{"compound": "In2IrO6 (001)", "space_group": "P42/mnm, No. 136", "system": "19.7-Å-thick slab", "method": "DFT (r2SCAN)", "density of states within about 0.2 eV of the Fermi level [states/eV per atom]": 0.226, "spin polarisation near the Fermi level [%]": 78.19, "largest spin moment on one atom [μB]": 1.217}
{"compound": "Ni3V", "system": "(10-10) surface slab, ~8 Å thick, outermost Ni replaced by Cu", "method": "DFT (r2SCAN)", "density of states within about 0.2 eV of the Fermi level [states/eV per atom]": 0.698}
{"compound": "PdIr2Ti3 (101)", "space_group": "P4/mmm, No. 123", "system": "11.1-Å-thick slab", "method": "r2SCAN+SOC", "density of states within about 0.2 eV of the Fermi level [states/eV per atom]": 0.784}
{"compound": "ZnRuMnV (110)", "space_group": "F-43m, No. 216", "system": "8.3-Å-thick slab", "method": "DFT (r2SCAN)", "remark": "doubtful", "density of states within about 0.2 eV of the Fermi level [states/eV per atom]": 0.610, "spin polarisation near the Fermi level [%]": -23.08, "largest spin moment on one atom [μB]": 4.025}
{"compound": "Sc3GeS2", "system": "(001) surface slab, ~11 Å slab cut parallel to {110} of the cubic parent structure, with Al occupying the outermost Sc sites", "method": "hybrid DFT (HSE06)", "density of states within about 0.2 eV of the Fermi level [states/eV per atom]": 0.322}
{"compound": "RuTa5 (110)", "space_group": "P4/mmm, No. 123", "system": "9.1-Å-thick slab", "method": "HSEsol+SOC", "density of states within about 0.2 eV of the Fermi level [states/eV per atom]": 0.775}
{"compound": "TiRb2F5", "space_group": "Immm, No. 71", "method": "SCAN+rVV10", "remark": "doubtful: the run may have ended in a false, metastable or unconverged electronic or spin state", "density of states within about 0.2 eV of the Fermi level [states/eV per atom]": 0.347, "spin polarisation near the Fermi level [%]": 100, "largest spin moment on one atom [μB]": 0.913}
{"compound": "Zn4Ca5Sr (110)", "space_group": "P4/mmm, No. 123", "system": "5.2-Å-thick slab", "method": "hybrid DFT (HSE06)", "remark": "doubtful", "density of states within about 0.2 eV of the Fermi level [states/eV per atom]": 0.703}